Computed values

| Compound | Space group | Theory | CIE L* | CIELAB a* (+ red, − green) | Colour coordinate b* | CIELAB chroma |
|---|---|---|---|---|---|---|
| NaTa2Te4 | C2/m | r2SCAN+rVV10 | 64 | 3 | -1 | 3 |
| YbAg3Al2 | Cmmm | r²SCAN | 78 | 1 | 4 | 4 |
| CaHgSi | Cmcm | r²SCAN | 72 | 2 | -3 | 4 |
| ScNbFe2 | Fm-3m | r²SCAN | 80 | 1 | 2 | 3 |
| Sc2ZrZn5 | Amm2 | r²SCAN | 76 | 3 | 3 | 5 |
| CaCu3Al2 | Cmcm | r²SCAN | 82 | 1 | 6 | 6 |
| NiTi3S6 | R-3 | r²SCAN | 66 | 0.00 | 3 | 3 |
| PdCuAuIn | F-43m | r²SCAN | 80 | 12 | 20 | 23 |